First-principles data

FeNiAl2 [Fm-3m], (110) surface / RPBE / ΔE_H (RPBE): -0.46 eV
tetragonal Cr2GeO6 [P4_2/mnm], (110) surface plane, slab: large / RPBE / ΔE_H (RPBE): -1.43 eV
triclinic Ba19Se21 [P-1], slab: large / RPBE / ΔE_H (RPBE): -0.23 eV
hexagonal MnCoAs2 [P-6m2], (10-13) surface plane, slab: large / RPBE / ΔE_H (RPBE): -0.11 eV / ΔE_S (RPBE): -0.96 eV / RPBE adsorption energy of H relative to that of S: 0.85 eV
Fe2P [P-62m], (11-21) surface / RPBE / ΔE_H (RPBE): -0.58 eV / DFT-RPBE OH adsorption energy: -0.29 eV / ΔE_H* − ΔE_OH* from RPBE: -0.28 eV
rhombohedral Co2Sn3Te3 [R-3], (10-11) surface plane / RPBE / ΔE_H (RPBE): -0.05 eV
tetragonal Mg5RhPd5Pb [P4/mmm], (001) surface plane / RPBE / ΔE_H (RPBE): -0.09 eV / ΔE_S (RPBE): -0.89 eV / RPBE adsorption energy of H relative to that of S: 0.80 eV
monoclinic Mn3Pd2 [C2/m], (100) surface plane / RPBE / ΔE_H (RPBE): -0.46 eV
tetragonal ThRu2Si2 [I4/mmm], (001) surface plane / RPBE / ΔE_H (RPBE): -0.10 eV
hexagonal LiV2Te3 [P6_322], (11-22) surface plane, slab: large / RPBE / ΔE_H (RPBE): -0.27 eV
monoclinic Th2Ir2Pt4Ga [C2], (001) surface plane / RPBE / ΔE_H (RPBE): -0.27 eV / DFT-RPBE CH3 adsorption energy: 1.16 eV / ΔE_H* − ΔE_CH3* from RPBE: -1.43 eV
hexagonal Co3Ni2BeGe3 [P6_3/mmc], (0001) surface plane / RPBE / ΔE_H (RPBE): -0.20 eV / ΔE_S (RPBE): -1.04 eV / RPBE adsorption energy of H relative to that of S: 0.85 eV